Compound, Symmetry, Case, Theory, Remark, Substitution energy E_sub [eV]
La6Ir2CoAu, R3, "Rh incorporated on the Ir sublattice (next to 1 Au and 6 La), on 1 of 6 sublattice sites", PBEsol, -, 0.07
sanmartinite (zinc tungstate), -, "Si incorporated on the Zn sublattice, on 1 of 4 sublattice sites", WC, doubtful: it includes the strain energy of another functional's geometry, 0.35